When a complex of an O dopant on a P site and a Be dopant on an In site in InP (charge +2, atom: Be with 1 O at 1.50 Å and 2 P at 2.14 Å, part of the defect) is calculated with HSE06 ΔSCF on r2SCAN geometries (remark: such values missed their lab check, which had only other elements; one k-point can split like atoms by about 0.3 eV), the Be 1s core-level binding energy shift relative to substitutional Be on the In site in charge state -1 is 0.91 eV.